## amorphous In-Ga-O with In:Ga = 1:1, Ga atom (bonded to 4 O; 3.55 Å from the defect) at an O vacancy (charge +2; the missing O was bonded to 1 In and 2 Ga; nearest metals Ga at 2.2 Å, Ga at 2.3 Å, In at 2.5 Å, Ga at 2.8 Å and Ga at 3.6 Å)
r2SCAN meta-GGA results
remark: not checked against measurements; a learned potential made the glass; without the cell's charged background, about 0.2 eV higher per unit of positive charge; with the core hole its sign may differ
ΔEB(Ga 1s, initial state) with respect to the pristine-film Ga average: 0.10 eV
Ga 1s binding energy shift without final-state effects, relative to the same atom in the absence of the defect: 0.08 eV